1. zinc-blende magnesium selenide: PBEsol cell volume per atom 26.2 Å^3/atom
2. monoclinic FeI<sub>4</sub>Rb<sub>2</sub> [P2<sub>1</sub>, no. 4]: r2SCAN+U+rVV10 cell volume per atom 43.0 Å^3/atom
3. K2Cu3CoO6 [R-3m]: r2SCAN cell volume per atom 14.5 Å^3/atom
4. Gd2Pt2In [P4/mbm]: r2SCAN cell volume per atom 22.4 Å^3/atom
5. orthorhombic Au<sub>4</sub>EuGe<sub>2</sub> [Cmmm, no. 65]: r2SCAN cell volume per atom 20.0 Å^3/atom
6. orthorhombic B<sub>5</sub>ScY<sub>2</sub> [Cmcm, no. 63]: PBE cell volume per atom 12.4 Å^3/atom
7. monoclinic BaBiLaMnO<sub>6</sub> [P2<sub>1</sub>, no. 4]: r2SCAN+U cell volume per atom 14.2 Å^3/atom
8. orthorhombic AsGeTeTl [Pmn2<sub>1</sub>, no. 31]: r2SCAN+rVV10 cell volume per atom 28.9 Å^3/atom